## wurtzite gallium(III) nitride (P6_3mc, #186), Be_Ga defect, charge state -1, free-carrier scattering neglected, defect concentration 1 × 10²⁰ cm⁻³, directionally averaged
r2SCAN + T-matrix and Boltzmann transport results
remark: this method missed its lab check on dopants that give free carriers
lattice thermal conductivity at 300 K (with only the defect's mass change): 164 W/(m K)

## the gas-phase dissociative electron attachment e⁻ + RuCp → Ru + Cp⁻
B2GP-PLYP-D3(BJ)//ωB97X-D3(BJ) results
remark: not checked against measurements; an atom's spin-orbit lowering may be too small
thermochemical threshold energy at 0 K: 1.59 eV